Crystal, Space group, Case, Functional, Atomic volume [Å3/atom]
Ir4W, "I4/m, #87", -, r2SCAN, 14
W2VSi6, "Immm, #71", pressurized to 16 GPa, PET-OMAD-S (machine-learned potential), 12
Sn4CuPt3Ba2, "P-4m2, #115", pressurized to 0.5 GPa, r2SCAN, 24
CoHf6Se2, "P-62m, #189", +1.6% [1-100] uniaxial strain, MACE-MPA-0 (machine-learned potential), 19